Simulation summary

Y3Sc4Se8 (space group R-3m); DFT (r2SCAN); V/N: 23.2 Å³/atom
CuSiPS (space group P3m1); r2SCAN+rVV10; net spin moment: 0.00 μB/atom
NaSrI₂Br (space group Pnma); DFT (r2SCAN); formation energy from the elements: -1.88 eV/atom
LuHfB4 (space group P6/mmm); DFT (r2SCAN); net spin moment: 0.00 μB/atom
Pt₂TiO₆ (space group P2₁2₁2); hybrid DFT (HSE06); lattice thermal conductivity along the most conductive direction at room temperature from the Boltzmann transport equation with HSE06: 10.89 W/(m·K)
Ti₅C₄H (space group I4/m); DFT (r2SCAN); formation energy from the elements: -0.93 eV/atom
normal spinel MgIn₂S₄; hybrid DFT (HSE06); calculated smallest direct gap: 2.75 eV
Sr₂PbZr₃O₉ (space group Pnma), temperature: 300, mass of: Sr, mass: 40.1; Boltzmann equation in r2SCAN, with Sr's mass set to 40.1; r²SCAN BTE mode-averaged phonon linewidth normalized by frequency at room temperature with mass substitution on one element: 3.47 %; relative coherence contribution to the lattice thermal conductivity at room temperature (BTE, r2SCAN, one element's mass changed): 40.56 %; four-phonon contribution to the total scattering rate of heat-carrying phonons at room temperature with one element's mass modified (BTE, r2SCAN): 9.6 %; mean free path above which phonons carry half of the heat at room temperature (Boltzmann transport equation, r²SCAN, altered mass for one element): 8.8 nm
BeScAlTiO6 (space group Pna21); DFT (r2SCAN); B0: 210 GPa
Ag₃In₈Ga(111) slab (space group Pm3̄m); DFT (r2SCAN); surface energy per unit area: 0.56 J m-2
AlTaO₄(011) slab (space group P2/c); DFT (r2SCAN); surface energy per unit area: 1.29 J m-2
Ca4(O2)F6 (space group Cmmm); r2SCAN+rVV10; formation energy from the elements: -3.74 eV/atom
AcP (space group Fm3̄m); hybrid DFT (HSE06); V/N: 31.1 Å³/atom
InGaSe₃(312̄) slab (space group Cm); r2SCAN+rVV10 (remark: may be polar); surface energy per unit area: 0.54 J m-2
InGa₃S₄ (space group Cmce); r2SCAN+rVV10; formation energy from the elements: -0.74 eV/atom
YCoC2 (space group Amm2), (211) surface, no spin; DFT (r2SCAN); surface energy per unit area: 1.90 J m-2
Mo₃O₇F₂ (space group Amm2); DFT (r2SCAN); net spin moment: 0.00 μB/atom
Cd₃Se₄ (space group C222); r2SCAN+rVV10; mass per unit volume: 5.90 g/cm³; formation energy with respect to competing phases: 139 meV per atom; E_coh per atom: 2.60 eV/atom; DOS(EF): 0.02 per eV per atom
TiPoO4 (space group C2/c); r2SCANh, of the electrons alone, at long wavelengths; birefringence: 0.133; refraction index: 2.592
Cu3Ta7O19 (space group P-1), (010) surface; r2SCAN+U; surface energy per unit area: 1.16 J m-2
BaAu₂O₂ (space group I4₁/amd), element: O; HSE06, with a core hole; spread of O 1s binding energies across sites (HSE06): 0.00 eV
DyMg₇ (space group I4/mmm); r2SCAN, from the optical spectrum; free-carrier plasma frequency ωp: 5.38 eV
BaPd₂Al₂ (space group P4/nmm); r2SCAN, for the best-conducting or the mean polarisation (remark: above a zero of ε1 at 5.79 eV that is too damped to count); energy ħω_pl of the lowest plasma resonance (highest-conductivity or mean polarisation): 11.58 eV
Ca₂Cu₉Au (space group Immm); phonons alone in r2SCAN, at 300 K; electronic mean free path ℓ at room temperature calculated with r²SCAN: 16.9 nm